{"compound": "Sn3Cd3STe5", "space_group": "Cm, no. 8", "method": "DFT-r2SCAN", "cell volume per atom [Å3/atom]": 29.5}
{"compound": "In4BNP4", "space_group": "R3m, no. 160", "system": "uniaxial [0001] strain of -2.4%", "method": "DFT-PBEsol", "cell volume per atom [Å3/atom]": 20.2}
{"compound": "SrPtP6", "space_group": "C2/m, no. 12", "method": "vdW-DF", "cell volume per atom [Å3/atom]": 23.0}
{"compound": "RuFeP4", "space_group": "P2/m, no. 10", "system": "+2% equibiaxial strain in (001)", "method": "MACE-MPA-0 (machine-learned potential)", "cell volume per atom [Å3/atom]": 14.1}
{"compound": "PdCo2Sn4", "space_group": "C2/m, no. 12", "system": "-0.8% equibiaxial strain in (100)", "method": "HISS", "cell volume per atom [Å3/atom]": 17.9}
{"compound": "HfTiSb", "space_group": "P-62m, no. 189", "method": "PET-OMAD-S (machine-learned potential)", "cell volume per atom [Å3/atom]": 19.6}
{"compound": "GaAl4As2Sb3", "space_group": "I-4m2, no. 119", "method": "PET-OMat-S+D3(BJ) (machine-learned potential)", "cell volume per atom [Å3/atom]": 26.5}
{"compound": "Ag4Sb", "space_group": "C2/m, no. 12", "method": "DFT-PBEsol", "cell volume per atom [Å3/atom]": 18.2}